Calculated properties

- Fe2NiB2 (P4/mbm): SevenNet-0 (machine-learned potential) minimum optical phonon frequency ω_min at the Γ point (imaginary modes negative) 140.5 1/cm
- Na2PdS2 (Cmc21): vdW-DF-C09 volume per atom 20 A^3/atom
- Ga3Al2P4Sb (Imm2), +4.5% biaxial strain in the (001) plane: OFR2 hole eff. mass (directional harmonic avg.) 0.244 m_e
- SrCaAl2O5 (Cm): DFT-PBEsol ΔH_f -3.1 eV atom⁻¹
- B2 WMo (Pm-3m), -1% biaxial strain in the (001) plane: optB88-vdW volume per atom 16 A^3/atom
- Hf5Rh (C2/m): MACE-MPA-0 (machine-learned potential) ΔH_f -0.3 eV atom⁻¹
- NiAu5In4 (C2/m): DFT (r2SCAN) volume per atom 20 A^3/atom
- SrCaPt2Al6 (Amm2): hybrid DFT (HSE06) ΔH_f -0.7 eV atom⁻¹
- Hg2PoTe (P4/mmm), +3% uniaxial strain along [110]: DFT-PBEsol calculated energy gap 0.0 eV
- Sc5MnPd4 (P4/mmm), spins alternating (001) planes: hybrid DFT (HSE06) (remark: doubtful) max. atomic spin moment m_s 3.909 μ_B
- Mo7Co6 (R-3m), +4.5% uniaxial strain along [1-100], other dimensions held: DFT-PBEsol density of states within about 0.4 eV of the Fermi energy 1.104 states/eV per atom, strain energy 33.33 meV/atom, longitudinal stress in uniaxial tension (+) or compression (−) 17.80 GPa
- Fe4Pt3Pd (Pmmm): hybrid DFT (HSE06) magnetization M 1.9 μ_B/atom
- C6Cl6 (P21/c): r2SCAN+D3(BJ) average electron effective mass 0.87 m_e
- GaAsO4 (P21/c), on the lattice of ScAsO4: DFT-PBEsol compression modulus 133 GPa
- ZrTiCo2 (P4/mmm), P4/mmm order with 67% unlike pairs: PBEsol+DMFT calculated energy gap 0.0 eV
- C7H3F2N (P21/m): PBEsol0 calculated energy gap 5.2 eV